Within r²SCAN+U, FrMnF4·2H2O (C2/c, No. 15) is found to have an average Bader volume per Fr atom of 40.1 Å3, an average Bader volume per Mn atom of 7.8 Å3, an average Bader volume per O atom of 18.6 Å3, an average Bader volume per H atom of 1.7 Å3 and an average Bader volume per F atom of 16.2 Å3.